At the r²SCAN-D4//ωB97X-D3(BJ) level, the gas-phase reaction Hf(CH3O)(MeCp)2(CH3) + Si(NH2)4 → Hf(MeCp)2(CH3)(NH2) + Si(NH2)3(OCH3) (second reactant: a molecular model of an amino group; surface modeled: silicon nitride) (remark: not checked against measurements) shows a 298 K enthalpy of the transition structure for elementary step 1 of 2 on the singlet PES relative to infinitely separated reactants of 7.2 kJ mol⁻¹. At the CCSD(T)//ωB97X-D3(BJ) level, the gas-phase dissociative electron attachment e⁻ + Mg(OH)(OiPr) → Mg(OH)⁻ + OiPr (remark: not checked against measurements) shows a reaction threshold energy from thermochemistry at 0 K of 3.09 eV. According to rev-vdW-DF2, the loss of one O atom from adsorbed CO₂ to the Co(0001) surface, leaving CO* and O* (remark: not checked against measurements) has a ΔE_rxn (species adsorbed separately) of -1.20 eV. According to rev-vdW-DF2//r²SCAN+rVV10, the reaction Ga(CH3)2* + F* → Ga vacancy + GaF(CH3)2(g) at a top Ga atom (originally bonded to 5 F) on GaF₃(011̄2) (5-fold-coordinated site) (2.01 nm² surface cell) (remark: not checked against measurements; a state may be metastable) has an etch product desorption energy of 2.29 eV. At the r²SCAN+rVV10 level, Mg substitutional at the Mo site of freestanding single-layer 2H-MoS₂ (remark: such values missed their lab check) shows an E(−1/−2) - E_VBM of 1.95 eV, an E_CBM - E(−1/−2) of -0.18 eV and a Fermi-level position of the -1/-2 charge-state transition, with the vacuum level as zero of -4.21 eV. According to r2SCAN, the hcp Ru(0001) / 7 atomic planes of bcc Ta(110) / hcp Ru(0001) junction (bottom/middle/top, surface cell ratio 11:9:11, ε_max = 0.1%, in-plane rotation of close-packed rows between adjacent crystals 5° (lower interface), 5° (upper interface)) (remark: this method missed its lab check; an idealized interface) has a Wad of the Ta/upper Ru interface of 5.36 J/m². According to LAK on r²SCAN geometries, an O atom (bonded to 4 In; 3.46 Å from the defect) at an O vacancy holding one H (charge +1; as H on metal; the missing O was bonded to 3 In; nearest metals In at 2.0 Å, In at 2.1 Å, In at 2.8 Å, In at 3.3 Å and In at 3.7 Å) in In-Zn-O in the amorphous phase (In:Zn at. ratio 2:1) (remark: such values missed their lab check; a learned potential made the glass) has a C_Q(¹⁷O) of -1.99 MHz. According to r²SCAN on r²SCAN+rVV10 geometries, an S atom (in CH3O3S; bonded to 3 O and C) of the adsorbed product of the step OH* + MeSO3H → O3SMe* + H2O on hydroxylated (0001) surface of wurtzite ZnO with 5.6 bridging OH groups per nm² (adsorption density 0.92 nm⁻²) (remark: the slab has an unscreened polarization field; the product may have lower forms) has a Bader charge on S in the ground state of 3.22 e, a Bader charge on S in the core-hole state, including the charge of the hole of 2.37 e and an increase in the adsorbate's Bader electron population with the core hole (an overestimate of the charge transfer) of 0.17. According to r²SCAN+rVV10, EtI adsorbed on Si(100)-(2×1), with one Cl on each dimer atom (molecularly adsorbed at 0.85 per nm²) has an adsorption-induced deformation energy of the surface of 0.00 eV, a ΔE_def of the adsorbate of 0.00 eV, an adsorbate-slab interaction energy, excluding deformation energies of -0.29 eV and a nonlocal dispersion component of E_ads of -0.19 eV. At the HSE06 on r²SCAN geometries level, an In atom (bonded to 6 O at 2.06 to 2.44 Å) in amorphous In-Ga-Zn oxide (In:Ga:Zn = 1:1:2) (defect-free, quenched sample 4) (remark: such values missed their lab check, which had only other elements; a learned potential made the glass) shows a nuclear quadrupole interaction constant C_Q(¹¹⁵In) of 223 MHz. According to PBEsol, Mg-Zr co-doped wurtzite AlN with 8.33% Mg and 8.33% Zr on the cation sites ((0001) film, εxx = εyy = -3%, single SQS cell (Al₄₀Mg₄Zr₄N₄₈), single ferroelectric domain) (remark: not checked against measurements) has a stiffness coefficient C11 of 368 GPa, a stiffness coefficient C12 of 172 GPa, a stiffness coefficient C13 of 121 GPa, a stiffness coefficient C33 of 357 GPa and a stiffness coefficient C44 of 80 GPa. According to RPBE//r²SCAN+rVV10, the reaction 1/2 F2(g) → F(surface) on initially bare Si0.5Ge0.5(100), with buckled dimers (p(2×2)), after adsorbing 13.1 F per nm² (1.23 nm² surface cell) (remark: r2SCAN+rVV10 missed its lab check on metals; a rebuilt layer, which a real surface needn't reach; one random arrangement of the alloy) has a mean reaction energy between zero coverage and this coverage of -3.92 eV and an avg. reaction energy, initial coverage 9.8 nm⁻², final coverage as stated of -3.52 eV. According to r2SCAN, the fcc Cu(111)/N/fcc Cu(111) junction with 3 N atoms per nm² (lower layer first, close-packed directions parallel, aligned electrodes) (remark: this method missed its lab check; an idealized interface) has a W_sep at the weakest cut of 2.88 J/m². At the r²SCAN+rVV10 level, a single Ru adatom on two layers of pseudomorphic Ag on Mo(110) (remark: the added element's arrangement is assumed) shows a distance to the closest Ag atom at the energetically most favorable site of 2.69 Å, a height above the topmost atom of the clean surface at the most stable adsorption site of 1.89 Å, a Bader charge in the ground-state adsorption site of 0.11 e and a magnitude of the adatom's Hirshfeld magnetic moment (spin only) at the lowest-energy site of 2.58 μ_B. At the HSE06 level, W_Al in alpha-Al₂O₃ (charge state +3) shows a minimum principal value of the onsite force-constant tensor Φii of the tungsten atom of 44.7 eV/Å², an on-site IFC of W (intermediate axis) of 50.8 eV/Å² and an on-site force constant of W along the stiffest direction of 50.8 eV/Å². According to PBE0-D3(BJ)/SMD//B3LYP-D4 with no outer waters, the aqueous conversion of [MoO3(C6H4NO2)(H2O)]⁻ (distorted octahedral, singlet, ligand bound by 1 carboxyl O and 1 ring N) to [MoO3(C6H4NO2)]⁻ (trigonal bipyramidal, singlet, ligand bound by 1 carboxyl O and 1 ring N) (balanced by liquid water; ligand, in any protonation state: picolinate) (remark: not checked against measurements) has a ΔG°(25 °C) of -10.0 kJ mol⁻¹. According to r²SCAN + transition-state theory with a kT/h prefactor, a near-interface Ge dangling bond backed by three Ge, GeO₂ on Ge(001) (0.9 Å into the Ge from interface 1, total charge 0, reaction: Ge-H + H2O → Ge-OH + H2) (remark: one path at one site in one model; the products have a lower arrangement; not checked against measurements) has a log10(k_rev/s⁻¹) with zero-point energy correction at 125 °C of 4.1 and a log10(k_rev/s⁻¹) with zero-point energy correction at 400 °C of 8.0. At the B2GP-PLYP-D3(BJ)//ωB97X-D3(BJ) level, electron attachment to an isolated Se(OH)₂ molecule with dissociation into neutral Se(OH) and the OH⁻ anion (remark: not checked against measurements) shows a reaction threshold energy from thermochemistry at 0 K of 1.07 eV. According to r²SCAN+rVV10, the reaction Ga(CH3)3(g) → Ga(CH3)2* + CH3* (dissociative adsorption; Ga(CH3)2 goes to the P atom and CH3 to the Ga atom) at two bonded surface atoms (bare Ga and bare P) on bare In₀.₅Ga₀.₅P(110) (1.36 nm² surface cell) (remark: this method missed its lab check on barriers; a lower path may exist; no saddle was found; one random arrangement of the alloy) has an E_act, measured from the start of the reaction coordinate of 0.00 eV. According to HSE06, N_O in polar orthorhombic HfO₂ (space group Pca2₁, no. 29) (charge 0, spin 1/2, on the O site with 3 Hf at a mean 2.10 Å, about C1 symmetry, nucleus: O with 3 Hf at 2.03 to 2.14 Å, 2.81 Å from the atom with the most spin) (remark: the electron may be partly the host's own) has a smallest-magnitude principal value of the ¹⁷O hyperfine tensor of -5.34 MHz, a ¹⁷O principal hyperfine coupling constant (middle by magnitude) of -5.44 MHz, a ¹⁷O principal hyperfine coupling constant (largest in magnitude) of -17.4 MHz and a core contribution to the ¹⁷O Fermi contact term of 3.05 MHz. At the scalar-relativistic r²SCAN level, a two-atom system of uncharged O and Pd in free space (different orbitals for different spins, lowest state found) shows a net number of unpaired spins at a separation of 1.1 Å of 2, a net number of unpaired spins at a separation of 1.2 Å of 2, a net number of unpaired spins at a separation of 1.3 Å of 2, a net number of unpaired spins at a separation of 1.4 Å of 2, a net number of unpaired spins at a separation of 1.5 Å of 2 and a net number of unpaired spins at a separation of 1.6 Å of 2. At the DD-PBE0 on r²SCAN+rVV10 geometries level, anatase TiO₂:Si (2 Si_Ti per 8 f.u.) (stress-free C2/m structure, one SQS configuration) (remark: not checked against measurements) shows a calculated band gap of 3.5 eV. At the r2SCAN level, an O atom (neighbours Zn at 1.95 Å (which has 3 O), Zn at 1.95 Å (4 O), In at 2.08 Å (5 O); 3.38 Å from the defect) at an O vacancy (charge 0; the missing O was bonded to 1 In, 1 Ga and 2 Zn; nearest metals In at 1.9 Å, Zn at 2.0 Å, Zn at 2.2 Å, Ga at 2.3 Å and Zn at 3.6 Å) in low-density non-crystalline InGaZnO₄ (mass density 5.53 g/cm³) (remark: not checked against measurements; a learned potential made the glass; with the core hole its sign may differ) shows an initial-state O 1s core-level binding energy shift relative to the O average in the defect-free film of -0.46 eV and an O 1s binding energy shift in the initial-state approximation, relative to the same atom without the defect of -0.69 eV. According to RPBE, Co substituting for Al at the Σ3 (111)[1-10] symmetric tilt grain boundary in CsCl-type NiAl (one solute atom per 0.57 nm²) (remark: not checked against measurements) has a ΔE_seg for the lowest-energy segregation site, bulk NiAl substitutional reference (negative = attractive) of -0.04 eV. At the ωB97M-V with measured sublimation enthalpies level, the reaction Ru(C6H6)(chd)(g) + 5 H2(g) → Ru(s) + 6 C2H4(g) (chd: 1,3-cyclohexadiene) (remark: this method missed its lab check) shows a reaction enthalpy ΔH at T = 298 K of 0.01 eV. According to r²SCAN+rVV10, the etch step (*NH)(*O)2SiF + HF(g) + NH3(g) → (*NH)(*O)SiF2 + *OH + NH3(g) (HF breaking the Si-O back bond, with NH3 as the proton's relay; NH in place of one of the site's O neighbours) on (101)-oriented α-cristobalite SiO₂ with 4.9 single surface silanol groups per square nanometer (1.63 nm² surface cell) (remark: this method missed its lab check on barriers; a barrierless path may exist; a lower adsorbed state, with the proton already passed, may exist; the saddle may be that of another motion) has an E(TS) − E(adsorbed reactants) of 1.11 eV. At the HSE06 on r²SCAN+rVV10 geometries level, wurtzite AlN with Mg on 16.7% of the cation sites and Zr on 16.7% of the cation sites (stress-free, one quasi-random Al32Mg8Zr8N48 cell) (remark: this method missed its lab check) shows a calculated band gap (counting any defect levels) of 3.2 eV. At the B2GP-PLYP-D3(BJ)//ωB97X-D3(BJ) level, the electron-induced heterolytic cleavage WO₂H₂ → WO₂H⁺ + H⁻ in the gas phase (remark: not checked against measurements) shows a reaction threshold energy from thermochemistry at 0 K of 11.68 eV. At the r²SCAN+rVV10 level, antipolar Pbca-Hf₀.₅Zr₀.₅O₂ with 6.25% of the host cations replaced by scandium and 1.56% of the oxygen sites left vacant to compensate (fully relaxed, single Hf₁₅Zr₁₅Sc₂O₆₃ SQS) (remark: not checked against measurements) shows a total energy difference with respect to the polar Pca2_1 polymorph of -13.6 meV per formula unit. At the PBEsol level, the Σ89 (13 3 0)[001] symmetric tilt grain boundary in bcc W (remark: the same calculation in r2SCAN missed its lab check) shows an EGB of 2.558 J/m². According to binary-encounter-Bethe (BEB) theory on Hartree-Fock orbitals with an ωB97M-V threshold, gaseous BHI (name: hydridoiodoboron) (remark: not checked against measurements) has a total electron ionization cross section at 70 eV of 7.61 Å², a total electron ionization cross section at 100 eV of 6.97 Å², a total electron ionization cross section at 200 eV of 5.07 Å², a total electron ionization cross section at 500 eV of 2.78 Å² and a total electron ionization cross section at 1000 eV of 1.64 Å². At the PBEsol + a Boltzmann size-effect model level, L10 PdCd (no grain boundaries, completely diffuse surface scattering, orientation average) (remark: not checked against measurements; its bulk resistivity comes from a calculation that missed its lab check) shows a resistivity of a 5 nm wide square wire at 295 K of 28.4 uOhm cm, a resistivity of a 10 nm wide square wire at 295 K of 16.0 uOhm cm, a resistivity of a 20 nm wide square wire at 295 K of 9.69 uOhm cm and a resistivity of a 50 nm wide square wire at 295 K of 5.83 uOhm cm.